DFT results

HISS run on interstitial O in amorphous In-Ga oxide (In:Ga = 2:1), at a site where it rests at charge 0 as a peroxide ion, with O bonded to Ga at 1.96 Å, Ga at 2.23 Å, and O bonded to Ga at 1.96 Å, In at 2.28 Å, Fermi level at the conduction band minimum, against ½O2 (remark: a learned potential made the glass; not checked against measurements, and a related check on crystals missed; one site in one model) finished: E_form, charge state 0 = 1.27 eV, E_form, charge state -2 = -1.26 eV
rev-vdW-DF2 run on Mo adatom on Si/Mo(110) at a precoverage of 14.3 Si per nm², 1.12 nm² cell (remark: this method missed its lab check on clean surfaces; the surface itself rearranges) finished: formation energy, Mo(s) reference = 0.07 eV, change in E_ads with respect to the pristine surface (positive = less strongly bound) = -1.05 eV
hybrid DFT (HSE06) run on nitrogen substituting for oxygen in amorphous InGaZnO₄ generated with a cooling rate of 270 K/ps, mean over sites, Fermi level at the conduction band minimum, against ½N2 and ½O2 (remark: a learned potential made the glass; not checked against measurements, and a related check on crystals missed) finished: E_form, charge state +1 = 5.55 eV, E_form, charge state -1 = 3.83 eV
HSE06 (relaxed in HSE06) run on interstitial F in non-crystalline In-Ga oxide of metal ratio In:Ga = 1:1, at a site where it rests at charge -1 as a fluoride ion, with F bonded to In at 2.21 Å, In at 2.32 Å, In at 2.39 Å, Fermi level at the conduction band minimum, against ½F2 (remark: a learned potential made the glass; not checked against measurements; one site in one model) finished: E_form, charge state -1 = -3.09 eV